r²SCAN gives HfO2 (space group P42/nmc) a centroid of the Hf-projected phonon DOS of 150 1/cm and a centroid of the O-projected phonon DOS of 462 1/cm.